DFT results

Cr1 F3 O1 [P41] | HSE06 hybrid DFT | calculated widest gap near the Fermi level 4.098 eV | calculated gap between filled and empty levels 4.098 eV | largest spin moment on one atom 0.938 μB